Computed values

1T-HfS2 (P-3m1), F on S's site by HSE06 (remark: a less sure level; may be too deep; this method missed its lab check) -> (+/0) donor level below the conduction band 0.09 eV
gas-phase CH3CH2I oxidative addition to Rh(Me-amd)(CO) (product Rh(Me-amd)(C2H5)I(CO)), Me-amd: N,N'-dimethylacetamidinate by PBE0-D3(BJ)//ωB97X-D3(BJ) (remark: the same calculation in ωB97M-V missed its lab check on activation energies; backside and radical paths weren't searched) -> ΔH‡ (298 K, singlet path, vs. separated reactants) -48.6 kJ/mol
MgO (Fm-3m), F on O's site next to a vacancy of Mg, charge +1, spin 1, about Cs symmetry, nucleus: O with 6 Mg at 2.08 to 2.14 Å, 5.11 Å from the atom with the most spin, mean of 2 alike by PBEsol on HSE06 geometries (remark: HSE06, which gave the structure, may spread the hole too far) -> a_iso(¹⁷O) -0.56 MHz, axial component of the ¹⁷O hyperfine tensor, (A∥ − A_iso)/2 -2.75 MHz, CQ(¹⁷O) -0.58 MHz, Voronoi spin population of the atom 0.038 electrons
thermal ALD of nickel on Ni(111) from bis(ethylcyclopentadienyl)nickel(II), then CH3OH, doses: 10 Pa for 2 s then 100 Pa for 10 s, with 5 s purges by a mean-field microkinetic model on RPBE//rev-vdW-DF2 (worse than guessing on published processes) (remark: this model missed its lab check; the model has no sink for the precursor's carbon, so any that stays limits growth; no growth of Ni; that may be false, as this functional puts deposition too far uphill) -> net Ni loading per cycle at T = 100 °C 0.00 atoms/nm², net Ni loading per cycle at T = 200 °C 0.00 atoms/nm², net Ni loading per cycle at T = 300 °C 0.00 atoms/nm², net Ni loading per cycle at T = 400 °C 0.00 atoms/nm²
gas-phase EI fragmentation pathway HfCl3(O2CH) + e⁻ → HfCl2(O2CH) + Cl⁺ + 2e⁻ by CCSD(T)//ωB97X-D3(BJ) (remark: not checked against measurements) -> 0 K thermochemical threshold energy 18.09 eV
H-elimination step cyclo[CH(SiH3)CHCHCHCH]* → cyclo[CH(SiH2)CHCHCHCH]* + H* on a Ti5Si3(0001) slab with Si/Ti termination by r2SCAN+rVV10//rev-vdW-DF2 (remark: not checked against measurements; run without spin, with rev-vdW-DF2's change with spin added; the program warned about an electronic state) -> surface reaction energy ΔE, each adsorbate in its own cell -1.37 eV
B-tantalum pentoxide, As dopant on an O site (As_O), Wyckoff position 8f, coordinated by 2 Ta at 1.92 Å on average by DD-RSH-CAM (remark: an unsure finite-size correction; this method missed its lab check) -> (7+/5+) transition level above the valence band 2.64 eV, (7+/5+) transition level below the conduction band 3.00 eV
gas-phase reaction Ca(Me-amd)2 → Ca(Me-amd) + Me-amd, Me-amd: N,N'-dimethylacetamidinato by a collision-limit estimate on PBE0-D3(BJ) (remark: not checked against measurements) -> common logarithm of an upper bound on the high-pressure-limit rate constant in s⁻¹ at 200 °C -23.9, common logarithm of an upper bound on the high-pressure-limit rate constant in s⁻¹ at 300 °C -16.1, common logarithm of an upper bound on the high-pressure-limit rate constant in s⁻¹ at 400 °C -10.6
amorphous SiOCN with 11% H (modelled as Si40O40N18C10H14), reaction Si-N + H2S → Si-SH + H-N of one molecule with one Si-N bond, at one 1.74 Å bond picked for a low transition state, with the attacked Si bonded to 1 O, 1 N and 2 C, and the leaving N to 1 H and 2 Si at angles of 113° and 121° to the bond by transition-state theory on r2SCAN+rVV10 (remark: not checked against measurements; the glass is a bond-switching model; rough, as the saddle's unstable mode wasn't resolved; the attacked bond doesn't fully break; no tunnelling or back reaction) -> common logarithm of the preexponential factor A in s⁻¹ (T = 900 °C, zero-point contribution included) 11.9
P on S's site in free-standing monolayer MoS2 (2H) under 2% biaxial tension by rev-vdW-DF2 (remark: not checked against measurements) -> formation energy when neutral (from black P and α-S) 1.85 eV
layered hexagonal GaN co-doped with 16.7 cat% Sr and 16.7 cat% Ge, held flat, zero stress, one Ga32Sr8Ge8N48 special quasirandom structure (SQS) by r2SCAN+rVV10 (remark: not checked against measurements) -> energy above the wurtzite phase 442.6 meV per formula unit
a 6-atom Mn cluster on monolayer MoSe2, lowest flat-lying form by r2SCAN+rVV10 (remark: the flat form isn't level) -> shortest Mn-Mn bond length in the cluster 2.61 angstrom, shortest adsorbate–Se(surface) distance 2.48 angstrom, Q_Bader of the cluster 2.02 e, net spin magnetization of the cluster by Hirshfeld partitioning 1.3 μB, cluster–support adhesion energy, E_adh (gas-phase cluster fixed in the adsorbed geometry as reference, positive for binding) 3.88 eV
ScAl (Pm-3m), vacancy-mediated migration of Os, starting from Os_Sc + V_Sc, lowest-energy pair with Os moved to the Al site by PBEsol on r2SCAN geometries (remark: the same calculation in r2SCAN missed its lab check) -> activation energy of diffusion at a fixed vacancy concentration 1.16 eV
amorphous In-Zn oxide (In:Zn = 2:1), O atom (bonded to 2 In; to 2 In and 1 Zn without the defect; 1.55 Å from the defect) at an O vacancy holding two H (charge +2; as one H on metal and a hydroxyl; the missing O was bonded to 2 In and 2 Zn; nearest metals Zn at 2.2 Å, In at 2.2 Å, Zn at 2.3 Å, In at 2.6 Å and In at 2.9 Å) by r2SCAN (remark: not checked against measurements; a learned potential made the glass; includes a lasting rearrangement of the glass; without the cell's charged background, about 0.2 eV higher per unit of positive charge; with the core hole its sign may differ) -> initial-state O 1s core-level binding energy shift relative to the O average in the defect-free film -0.14 eV, O 1s binding energy shift in the initial-state approximation, relative to the same atom without the defect -0.02 eV
HfZrO4 (Pc), Ga on Hf's site next to Y on Hf's site, polar orthorhombic phase, Hf and Zr in alternate (001) planes, charge -1, spin 1/2, about C1 symmetry, nucleus: Zr with 7 O at 2.02 to 2.27 Å, 2.27 Å from the atom with the most spin by DD-PBE0 on HSE06 geometries (remark: a lower, rearranged state exists; the isotropic part is numerically unsure by about 3 MHz; the isotropic part lacks core polarization) -> a_iso(⁹¹Zr) 5.82 MHz
GaN(0001) with NH2 on three of every four top Ga atoms and NH3 on the fourth, with adsorbed TaCl5, molecular adsorption, coverage 0.95 nm⁻² by ωB97M-V//r2SCAN+rVV10 (remark: not checked against measurements; the slab has an unscreened polarization field) -> E_slab+ads − E_slab − E_ads,free -0.76 eV